Simulation summary

Formula & Symmetry & Case & Functional & Remark & Result \\
\hline
Si DB backed by three C atoms near the 4H-SiC(11-20)/SiO2 interface & - & 0.8 Å into the 4H-SiC from interface 1, total charge 0, reaction: Si• + H2 → Si-H + H & HISS & one path at one site in one model; the same calculation in HSE06 missed its lab check & initial-state energy relative to the isolated neutral dangling bond and gas-phase H2 0.08 eV; apparent activation energy relative to the separated neutral dangling bond and gas-phase H2 0.76 eV; energy of the final state with respect to the neutral dangling bond plus free H2 0.63 eV; reaction energy ΔEr with non-interacting reactants and non-interacting products 0.57 eV \\
α-AlF3(01-12) with one added AlF3 unit & - & ligand transfer F* + NbCl5 → Cl* + NbFCl4, which hands Cl to the added Al atom (originally bonded to 5 F), 1.92 nm² cell & ωB97M-V//r2SCAN+rVV10 & r2SCAN+rVV10 missed its lab check on barriers; a higher saddle may lie on the way; a lower path may exist; the barrier may be largely the molecule's release from another site & intrinsic barrier from the adsorbed state 1.55 eV; energy of the TS referenced to the separated reactants -0.26 eV; energy barrier of the back reaction from the adsorbed products 1.32 eV; overall barrier height with desorption, max(Ej − Ei) for state j after state i 1.81 eV \\
the aqueous equilibrium [YF(H2O)7]²⁺ ⇌ [YF(OH)(H2O)6]⁺ + H⁺ & - & - & ωB97M-V/SMD//B3LYP-D4 with 12 explicit outer waters plus a DLPNO-CCSD(T) correction found without them & the same calculation in ωB97M-V/SMD missed its lab check; the method's mean absolute error on like measurements is 1.9 log units & pKa value at 25 °C 7.2 \\
single Ge-for-Pt substitution 4.0 Å under the terminating Si plane of PtSi(011) & - & axis convention b < a < c & RPBE on rescaled rev-vdW-DF2 geometries & the same calculation in rev-vdW-DF2 missed its lab check on pure metals & formation energy of substitutional Ge on the Pt site (referenced to the elemental solids) 3.11 eV \\
CdTe & F-43m & interstitial He at the coherent twin boundary on (111), a rotation twin, charge 0 & r2SCAN & - & Bader charge of He at the lowest-energy site in the fault -0.05 e; shortest interatomic distance from He at its lowest-energy position in the fault 2.985 Å; Q_Bader(He), far from the fault -0.05 e; distance between He and its closest neighboring atom, far from the fault 2.889 Å; V_rel (far from the fault) 3.8 Å3 \\
reaction Mo(N(CH3)2)2N* → Mo(N(CH3)2)N* + N(CH3)2* on Mo/N-terminated β-Mo2N(001) & - & - & optB88-vdW//rev-vdW-DF2 & the same calculation in rev-vdW-DF2 missed its lab check & intrinsic activation energy of the surface step, from the adsorbed reactant 1.53 eV \\
reaction CN* → C* + N* on Si-terminated CoSi2(111) precovered with 16.1 Si per nm² & - & simulation cell of 1.12 nm² in the surface plane & harmonic transition-state theory on RPBE//rev-vdW-DF2 & the surface itself rearranges; the saddle has no imaginary mode on a rigid slab; the products may have a lower form, or attract & log10 of the reverse rate constant in s⁻¹ at 300 °C, per site at unit coverages 8.7 \\
non-crystalline In–Ga–Zn oxide with [In]:[Ga]:[Zn] = 1:3:2 & - & O atom (bonded to 1 In and 2 Ga; 3.87 Å from the defect) at an O vacancy holding two H (charge +2; as one H on metal and a hydroxyl; the missing O was bonded to 1 In, 1 Ga and 2 Zn; nearest metals Ga at 1.7 Å, Zn at 2.1 Å, Zn at 2.3 Å, In at 2.8 Å and Ga at 3.5 Å) & LAK on r2SCAN geometries & such values missed their lab check; a learned potential made the glass & C_Q(¹⁷O) 3.94 MHz \\
single Ti atom adsorbed on the Se side of free-standing 2H Janus MoSSe monolayer & - & - & HSE06 & the same atoms are lower as another defect; not checked against measurements & E_f (q = 0) vs. hcp Ti 2.90 eV \\
free-standing (-111) slab of monoclinic (P21/c) ZrO2 with 8 cation layers & - & after adsorption of 4 H2O per 44 Å² on each of the two surfaces & r2SCAN+rVV10 & not checked against measurements; some molecules are loosely bound and turn easily; sensitive to the arrangement of H & average bond length of OH bonded to 2 cations on the surface with the lower vacuum level 2.21 Å; mean net charge per OH from Bader analysis (bound to 2 cations, lower-vacuum-level face) -0.70 e; mean Bader charge of H2O bound to no cations (at the face with the lower vacuum level) -0.02 e; mean d(cation–H2O) for H2O bonded to 1 cation on the face with lower E_vac 2.37 Å; average net Bader charge of H2O with 1 cation neighbor at the lower-vacuum-level surface 0.00 e \\
4H-silicon carbide & - & F_C, minimum-energy configuration at every charge state & HSE06 & it may have changed its form; not checked against measurements & strain-induced shift in formation energy under -2% in-plane biaxial strain on (001), charge state q = 0 -179 meV \\
decomposition of adsorbed BHN(CH3)2 to adsorbed N(CH3)2 and adsorbed BH on the Mo(321) surface & - & - & harmonic transition-state theory on r2SCAN+rVV10//rev-vdW-DF2 & the same calculation in rev-vdW-DF2 missed its lab check on barriers & log10 k_fwd (s⁻¹) at 200 °C 4.5; log10 k_fwd (s⁻¹) at 300 °C 6.1; log10 k_fwd (s⁻¹) at 400 °C 7.2; log10 of the reverse rate constant in s⁻¹ at 300 °C, per site at unit coverages 2.5 \\